DFT results

When orthorhombic Ca$_7$Sn$_2$GeN$_2$ (space group Cmmm) is calculated with r2SCAN, the bulk modulus B is 53 GPa.
When orthorhombic ScZr$_5$Al$_6$ (space group Immm) is calculated with r2SCAN, the bulk modulus B is 104 GPa.
We ran r2SCAN on rhombohedral PrAlH$_6$ (space group R$\bar{3}$m) and found that its bulk modulus B is 73 GPa.
We ran r2SCAN on orthorhombic scandium arsenate (space group Cmcm) and found that its bulk modulus B is 87 GPa.
When cubic MgAgSn (space group F$\bar{4}$3m) is calculated with r2SCAN, the bulk modulus B is 64 GPa.
We ran r2SCAN on triclinic K$_6$U$_2$Mo$_4$O$_{21}$ (space group P$\bar{1}$) and found that its bulk modulus B is 30 GPa.
When Heusler Rh2CuSn (space group Fm-3m) is calculated with r2SCAN, the bulk modulus B is 200 GPa.
When MgNiO3 (space group Pnma) is calculated with r2SCAN+U, the bulk modulus B is 204 GPa.